First-principles data

SrCu4Sn2 (101) surface (space group I4/mcm), 5.6 Å thick layer by GGA-PBEsol -> surface energy 1.00 J/m2
2H-YCuO2 (space group P63/mmc), (11-20) surface, 8.8 Å film by r²SCAN -> surface energy 1.14 J/m2
InAl3Sb4 (11-20) surface (space group R3m), 11.1 Å thick layer by HSE06 -> surface energy 0.55 J/m2
ScGa2N3 (space group Cmc21), (010) surface, 8.6 Å film by r2SCAN+D3(BJ)-ATM+SOC (remark: doubtful: it includes the strain energy of another functional's geometry) -> surface energy 1.86 J/m2
AuIn3 (100) surface (space group Pmmn), 10.4 Å thick layer by HSE06 (remark: doubtful: it includes the strain energy of another functional's geometry) -> surface energy 0.56 J/m2
CrSnO4 (100) surface (space group I-4m2), 3.8 Å thick layer by MACE-MPA-0 (machine-learned potential) -> surface energy 0.56 J/m2
GeSi3C3Sn (010) surface (space group Amm2), 13.8 Å thick layer by optPBE-vdW (remark: doubtful: it includes the strain energy of another functional's geometry) -> surface energy 1.39 J/m2
MgPb2Se3 (space group P-3m1), (10-10) surface, 10.8 Å film by HSE06 -> surface energy 0.40 J/m2
OsSbTe (001) surface (space group P21/c), 9.2 Å thick layer by r²SCAN -> surface energy 1.11 J/m2
Sn5BiSe6 (010) surface (space group C2/m), 12.4 Å thick layer by r2SCAN+SOC (remark: doubtful: it includes the strain energy of another functional's geometry) -> surface energy 0.22 J/m2
ScInAl2N4 (space group C2/m), (010) surface, 6.1 Å film by r²SCAN -> surface energy 2.18 J/m2
Zr2Ni2Au (100) surface (space group P4/mbm), 10.4 Å thick layer by HSE12s (remark: doubtful: it includes the strain energy of another functional's geometry) -> surface energy 2.04 J/m2
BaRh2Zn (space group R-3m), (10-10) surface, 7.7 Å film by HISS+SOC (remark: doubtful: it includes the strain energy of another functional's geometry) -> surface energy 1.14 J/m2
BaAgF6 (010) surface (space group C2/m), 7.7 Å thick layer by SevenNet-0 (machine-learned potential) (remark: doubtful) -> surface energy 0.10 J/m2
Co2PtNi (space group I4/mmm), (100) surface, 5.4 Å film by EAM (force field) -> surface energy 2.38 J/m2
NbCoB2 (space group Pnma), (010) surface, 4.7 Å film by LDA (remark: doubtful: it includes the strain energy of another functional's geometry) -> surface energy 3.88 J/m2